Formula & Case & Functional & Remark & E$_{ads}$ of the molecule (negative = bound) [eV] \\
\hline
a-SiO$_2$ with an OH site density of 4.1 sites/nm² & butanethiol adsorbed, A = 1.45 nm² per cell & rev-vdW-DF2//r²SCAN+rVV10 & not checked against measurements; one patch of a glass that a learned potential made; the slab has a lower form & -0.90 \\